EAM (force field) predicts that tetragonal PdPt (I41/amd) has an energy relative to the CuPt-type phase of 10.95 meV atom⁻¹.

RPA@r²SCAN gives hexagonal AuPt (P63/mmc) an energy relative to the CuPt-type phase of 7.15 meV atom⁻¹.